{"compound": "bare tetragonal W2N(001), of the β-Mo2N type", "system": "ordered monolayer of the phosphonic acid C6H7O3P (R-PO(OH)2 → RPO3H* + ½ H2, R = phenyl), 3.64 molecules per nm², 2 per cell", "method": "r2SCAN+rVV10 on rev-vdW-DF2 geometries", "remark": "not checked against measurements; the uncoated surface has a lower, rebuilt form", "monolayer formation energy per molecule from the uncoated substrate and the vapor (negative values favorable) [eV]": -4.17}
{"compound": "bare α-Al2O3(0001)", "system": "ordered monolayer of the thiol C7H8S (R-SH → RS* + H*, R = benzyl, H* on a surface anion), 3.41 molecules per nm², 2 per cell", "method": "optB88-vdW on rev-vdW-DF2 geometries", "remark": "not checked against measurements", "monolayer formation energy per molecule from the uncoated substrate and the vapor (negative values favorable) [eV]": -2.22}
{"compound": "bare W(110)", "system": "ordered monolayer of the phosphonic acid C11H26NO3P (R-PO(OH)2 → RPO3H* + ½ H2, R = 11-aminoundecyl), 4.04 molecules per nm², 2 per cell", "method": "r2SCAN+rVV10 on rev-vdW-DF2 geometries", "remark": "not checked against measurements", "monolayer formation energy per molecule from the uncoated substrate and the vapor (negative values favorable) [eV]": -3.84, "work function of the unfunctionalized surface [eV]": 5.02}
{"compound": "monoclinic HfO2(001) hydroxylated to 7.6 bridging OH nm⁻²", "system": "ordered monolayer of the aminosilane C14H16F17NSi (O-H* + R-SiMe2(NMe2) → O-SiMe2R* + HNMe2, R = 1H,1H,2H,2H-perfluorodecyl), molecules packed at 2.53 per nm², 2 to a cell", "method": "r2SCAN+rVV10 on rev-vdW-DF2 geometries", "remark": "not checked against measurements", "monolayer formation energy per molecule from the uncoated substrate and the vapor (negative values favorable) [eV]": -1.55}
{"compound": "bare ZrN(100)", "system": "ordered monolayer of the thiol C10H5F17S (R-SH → RS* + ½ H2, R = 1H,1H,2H,2H-perfluorodecyl), 3.82 molecules per nm², 2 per cell", "method": "rev-vdW-DF2", "remark": "not checked against measurements", "monolayer formation energy per molecule from the uncoated substrate and the vapor (negative values favorable) [eV]": -2.41, "monolayer formation energy per unit area from the uncoated surface and the gas (negative if favourable) [eV/nm²]": -9.2, "work function of the unfunctionalized surface [eV]": 2.73}
{"compound": "bare m-ZrO2(001) surface", "system": "ordered monolayer of the amine C12H27N (R-NH2 → RNH2*, R = dodecyl), molecules packed at 3.73 per nm², 1 to a cell", "method": "BEEF-vdW on rev-vdW-DF2 geometries", "remark": "not checked against measurements; the surface may rebuild to a lower form", "monolayer formation energy per molecule from the uncoated substrate and the vapor (negative values favorable) [eV]": -1.83}
{"compound": "(111) face of bare rhodium", "system": "ordered monolayer of the phosphonic acid C6H6F9O3P (R-PO(OH)2 → RPO3H* + ½ H2, R = 1H,1H,2H,2H-perfluorohexyl), molecules packed at 2.68 per nm², 1 to a cell", "method": "optB88-vdW on rev-vdW-DF2 geometries", "remark": "not checked against measurements", "monolayer formation energy per molecule from the uncoated substrate and the vapor (negative values favorable) [eV]": -2.04}
{"compound": "bare TiO2(110) in the rutile structure", "system": "ordered monolayer of the phosphonic acid C12H24F3O3P (R-PO(OH)2 → RPO3H* + H*, R = 12,12,12-trifluorododecyl, H* on a surface anion), molecules packed at 3.49 per nm², 2 to a cell", "method": "optB88-vdW on rev-vdW-DF2 geometries", "remark": "not checked against measurements; sensitive to the slab's thickness; protons moved, so the layer isn't quite the equation's product", "monolayer formation energy per molecule from the uncoated substrate and the vapor (negative values favorable) [eV]": -3.89}